Simulation summary

4-fold coordinated vacancy with a neighboring Sc atom in HfO₂ at a relative chemical potential Δμ(O) of −4.1 eV / HSE06 hybrid DFT / structural relaxation energy associated with the first electron: 1.26 eV / photoionization energy of the first trapped electron: 3.35 eV